Computed values

With r2SCAN, we obtain for monoclinic Ca2N2S [C2/c] a density of states within about 0.2 eV of the Fermi energy of 0.476 states/eV per atom.

With HSE12, we obtain for hexagonal Y6ZnTe2 [P-62m] a density of states within about 0.4 eV of the Fermi energy of 0.825 states/eV per atom.

Calculations on Va_As^{×} (next to 1 Al and 3 In) in monoclinic In2AlAs3 [P21] (48-atom simulation cell, with respect to the elemental phases) with PET-OMat-S (machine-learned potential) yield an E_form of 2.39 eV.

Calculations on the rhombohedral Pt2PdNi4(11-20) surface [R3m] (6.6-Å-thick slab) with r2SCAN yield a density of states within about 0.2 eV of the Fermi energy of 0.714 states/eV per atom, a spin polarization around the Fermi energy of -51.93 % and a largest on-site spin moment of 1.246 μB.